Simulation summary

crystal & symmetry & method & result \\
\hline
ScMgCo4 & F-43m & r2SCAN & magnetic moment 0.94 μB/atom \\
Li3Mn2SnAs & P4mm & HSE06 & largest atomic moment 4.31 μB; magnetisation 0.00 T \\
monoclinic cobalt iron vanadium oxide CoFeVO₄ & Pm & r2SCAN+U & magnetic moment 0.00 μB/atom \\
monoclinic lithium vanadium beryllium hydride Li₂VBeH₆ & P2₁ & r2SCAN & calculated least direct gap 1.75 eV \\